First-principles data

orthorhombic Ho2Te5 [Cmcm] / r2SCAN+rVV10 / elastic constant (C44): 19.7 GPa / elastic constant (C55): 47.3 GPa / elastic constant (C66): 19.4 GPa
orthorhombic Ni3Rb2S4 [Fmmm] / DFT-r2SCAN / elastic constant (C11): 77.4 GPa / elastic constant (C12): 38.2 GPa / elastic constant (C13): 12.0 GPa / elastic constant (C22): 80.2 GPa / elastic constant (C23): 12.8 GPa / elastic constant (C33): 27.8 GPa
hexagonal NiTb2As2 [P63/mmc] / DFT-r2SCAN / elastic constant (C11): 181 GPa / elastic constant (C12): 79.0 GPa / elastic constant (C13): 68.9 GPa / elastic constant (C33): 141 GPa / elastic constant (C44): 66.4 GPa
BaPt(BO3)2 [R-3] / DFT-r2SCAN / elastic constant (C15): -15.1 GPa
tetragonal In4Ca9N [I4/m] / DFT-r2SCAN / elastic constant (C11): 40.4 GPa / elastic constant (C12): 35.5 GPa / elastic constant (C13): 19.2 GPa / elastic constant (C33): 59.5 GPa / elastic constant (C44): 21.8 GPa / elastic constant (C66): 19.6 GPa
orthorhombic H2SeO3 [P212121] / r2SCAN+rVV10 / elastic constant (C44): 14.5 GPa / elastic constant (C55): 10.5 GPa / elastic constant (C66): 12.5 GPa
rhombohedral Y2H4S [R-3m] / DFT-r2SCAN / elastic constant (C11): 203 GPa / elastic constant (C12): 51.4 GPa / elastic constant (C13): 31.9 GPa / elastic constant (C33): 187 GPa / elastic constant (C44): 51.2 GPa / elastic constant (C14): 8.9 GPa
monoclinic MnSb2Se4 [C2/m] / r2SCAN+rVV10 / elastic constant (C11): 57.3 GPa / elastic constant (C12): 29.1 GPa / elastic constant (C13): 15.0 GPa / elastic constant (C22): 85.1 GPa / elastic constant (C23): 16.4 GPa / elastic constant (C33): 29.4 GPa
rhombohedral Al9Sr5 [R-3m] / DFT-r2SCAN / elastic constant (C11): 94.8 GPa / elastic constant (C12): 23.0 GPa / elastic constant (C13): 20.8 GPa / elastic constant (C33): 94.8 GPa / elastic constant (C44): 33.7 GPa / elastic constant (C14): 8.4 GPa
orthorhombic CH5MnO4P [Pnma] / r2SCAN+rVV10 (remark: elastically unstable) / elastic constant (C11): 24.0 GPa / elastic constant (C12): 7.6 GPa / elastic constant (C13): 8.1 GPa / elastic constant (C22): 82.3 GPa / elastic constant (C23): 19.9 GPa / elastic constant (C33): 74.0 GPa
hexagonal InNb4C2P [P-6m2] / DFT-r2SCAN / elastic constant (C11): 316 GPa / elastic constant (C12): 84.5 GPa / elastic constant (C13): 147 GPa / elastic constant (C33): 304 GPa / elastic constant (C44): 133 GPa
monoclinic IrNi3Ge4 [Pm] / DFT-r2SCAN / elastic constant (C46): 4.5 GPa